Calculated properties

Q: What does PBEsol give for Ga2Pd3Ti3B (Amm2)?
A: The crystal density is 8.082 g cm⁻³, the mean nearest-neighbour (NN) spacing is 2.435 Å, the length of lattice vector a is 3.074 Å, the lattice parameter b is 11.88 Å, the lattice constant c is 6.897 Å and the first-shell ⟨d⟩ at the Pd site is 2.577 Å.

Q: What does PBE give for MoNbTiN3 (Imm2)?
A: The crystal density is 7.562 g cm⁻³, the mean nearest-neighbour (NN) spacing is 2.120 Å, the length of lattice vector a is 3.021 Å, the lattice parameter b is 4.324 Å, the lattice constant c is 9.371 Å and the avg. NN distance at the Mo site (6 neighbors) is 2.204 Å.

Q: What does PBE give for ScSbTe3 (Cc)?
A: The crystal density is 5.239 g cm⁻³, the mean nearest-neighbour (NN) spacing is 2.917 Å, the length of lattice vector a is 14.26 Å, the lattice parameter b is 7.171 Å, the lattice constant c is 7.672 Å and the cell angle beta (conventional cell) is 117.4 °.

Task: estimate the PBEsol result for GaIn2AlSe6 (R3).
Answer: crystal density 5.774 g cm⁻³, mean nearest-neighbour (NN) spacing 2.557 Å, length of lattice vector a 6.678 Å, lattice constant c 17.88 Å and avg. NN distance at the Se site (4 neighbors) 2.673 Å

Task: estimate the PBEsol result for bcc Fe (Im-3m) (remark: doubtful).
Answer: crystal density 8.583 g cm⁻³
Experiment gives Fe (Im-3m) a density of 7.87 g/cm³ (α).

Task: estimate the r2SCAN+rVV10 result for In4GeTe7 (P-3m1).
Answer: crystal density 6.444 g cm⁻³, mean nearest-neighbour (NN) spacing 2.917 Å, length of lattice vector a 4.254 Å, lattice constant c 23.44 Å and avg. NN distance at the In site (6 neighbors) 3.017 Å

Q: What does r2SCAN give for Al2YLaO6 (R32)?
A: The crystal density is 5.959 g cm⁻³, the mean nearest-neighbour (NN) spacing is 1.988 Å, the length of lattice vector a is 5.317 Å, the lattice constant c is 12.90 Å and the avg. NN distance at the Y site (3 neighbors) is 2.295 Å.

Q: What does PBEsol give for Zn3In3LuMg (P-4m2)?
A: The crystal density is 7.853 g cm⁻³, the mean nearest-neighbour (NN) spacing is 2.954 Å, the length of lattice vector a is 4.290 Å, the lattice constant c is 8.501 Å and the avg. NN distance at the Zn site (12 neighbors) is 3.006 Å.

Q: What does PBE give for CdTe (P63/mmc)?
A: The crystal density is 5.682 g cm⁻³, the mean nearest-neighbour (NN) spacing is 2.850 Å, the length of lattice vector a is 4.936 Å, the lattice constant c is 6.648 Å and the minimum nearest-neighbour distance for Cd is 2.850 Å.
As measured, CdTe (F-43m) has a density of 5.85 g/cm³ (300 K).

Task: estimate the LDA result for Mo6C5 (C2/m).
Answer: crystal density 8.795 g cm⁻³, mean nearest-neighbour (NN) spacing 2.070 Å, length of lattice vector a 5.284 Å, lattice parameter b 9.180 Å, lattice constant c 5.256 Å and cell angle beta (conventional cell) 109.7 °

Task: estimate the PBEsol result for InSe (indium monoselenide) (P6_3/mmc).
Answer: crystal density 6.520 g cm⁻³, mean nearest-neighbour (NN) spacing 2.919 Å, length of lattice vector a 3.973 Å, lattice constant c 7.219 Å and minimum nearest-neighbour distance for In 2.919 Å
Measurements on InSe (rhombohedral, R3m) find a density of 5.53 g/cm³.

Task: estimate the r2SCAN result for Cd3Se2Te (P3m1) (P3m1 order with 17% unlike pairs).
Answer: crystal density 5.567 g cm⁻³, mean nearest-neighbour (NN) spacing 2.697 Å, length of lattice vector a 4.442 Å and lattice constant c 21.74 Å

Q: What does PBE give for Al3TiCo4 (Im-3m)?
A: The crystal density is 6.286 g cm⁻³, the mean nearest-neighbour (NN) spacing is 2.501 Å, the length of lattice vector a is 5.775 Å and the avg. NN distance at the Ti site (8 neighbors) is 2.501 Å.

Q: What does PBEsol give for L12 Zn3Nb?
A: The crystal density is 8.230 g cm⁻³, the mean nearest-neighbour (NN) spacing is 2.742 Å, the length of lattice vector a is 3.878 Å and the avg. NN distance at the Nb site (12 neighbors) is 2.742 Å.
In experiments on it, a = 3.934 Å (cubic, ordered Cu3Au-type arrangement, X-ray powder diffraction).

Q: What does PBE give for SmSbTe (P4/nmm)?
A: The crystal density is 7.305 g cm⁻³, the mean nearest-neighbour (NN) spacing is 3.160 Å, the length of lattice vector a is 4.389 Å, the lattice constant c is 9.436 Å and the avg. NN distance at the Sm site (9 neighbors) is 3.329 Å.

Task: estimate the r2SCAN result for Al2SrB2Se7 (R32).
Answer: crystal density 3.166 g cm⁻³, mean nearest-neighbour (NN) spacing 2.124 Å, length of lattice vector a 6.338 Å, lattice constant c 32.38 Å and first-shell ⟨d⟩ at the Se site 2.026 Å

Task: estimate the r2SCAN+D3(BJ) result for Ga2Ge4O11 (P-1).
Answer: crystal density 4.180 g cm⁻³, mean nearest-neighbour (NN) spacing 1.749 Å, length of lattice vector a 5.408 Å, lattice parameter b 5.436 Å, lattice constant c 9.453 Å and avg. NN distance at the Ga site (5 neighbors) 1.912 Å

Task: estimate the PBEsol result for Ge (I4/mmm) (started as Immm).
Answer: crystal density 6.606 g cm⁻³, mean nearest-neighbour (NN) spacing 2.883 Å, length of lattice vector a 3.184 Å, lattice constant c 3.602 Å and minimum nearest-neighbour distance for Ge 2.883 Å
Experimentally, Ge (diamond, Fd-3m) has a density of 5.35 g/cm³ (293 K).

Q: What does PBE give for Zn2MgTe3 (P3m1)?
A: The crystal density is 4.802 g cm⁻³, the mean nearest-neighbour (NN) spacing is 2.702 Å, the length of lattice vector a is 4.423 Å, the lattice constant c is 21.96 Å and the avg. NN distance at the Te site (4 neighbors) is 2.722 Å.

Task: estimate the PBEsol result for Ga2Zn3O6 (R3m).
Answer: crystal density 5.857 g cm⁻³, mean nearest-neighbour (NN) spacing 1.953 Å, length of lattice vector a 3.195 Å, lattice constant c 41.53 Å and first-shell ⟨d⟩ at the Ga site 1.999 Å

Task: estimate the PBE+D3(BJ) result for Sb2BP2As (Cm).
Answer: crystal density 4.968 g cm⁻³, mean nearest-neighbour (NN) spacing 2.237 Å, length of lattice vector a 17.57 Å, lattice parameter b 3.334 Å, lattice constant c 8.935 Å and cell angle beta (conventional cell) 91.92 °

Task: estimate the PBEsol result for HgCd4Se5 (P3m1).
Answer: crystal density 6.105 g cm⁻³, mean nearest-neighbour (NN) spacing 2.642 Å, length of lattice vector a 4.317 Å, lattice constant c 35.23 Å and avg. NN distance at the Se site (4 neighbors) 2.643 Å

Q: What does PBE give for Al7Co4Pt (Pmmm)?
A: The crystal density is 5.692 g cm⁻³, the mean nearest-neighbour (NN) spacing is 2.431 Å, the length of lattice vector a is 4.186 Å, the lattice parameter b is 5.328 Å, the lattice constant c is 8.106 Å and the avg. NN distance at the Pt site (10 neighbors) is 2.687 Å.

Q: What does PBEsol give for GeSi3O8 (Pmm2)?
A: The crystal density is 4.779 g cm⁻³, the mean nearest-neighbour (NN) spacing is 1.779 Å, the length of lattice vector a is 6.017 Å, the lattice parameter b is 6.020 Å and the lattice constant c is 5.466 Å.